Simulation summary

According to DFT-PBEsol, C solutes at the symmetric Σ11 (113)[1-10] tilt boundary in fcc Ir (1.17 solute atoms per nm²) (remark: the same calculation in r2SCAN missed its lab check) has a ΔE_seg of the lowest-energy segregation site vs. the most stable bulk Ir site (negative = favourable) of -0.56 eV.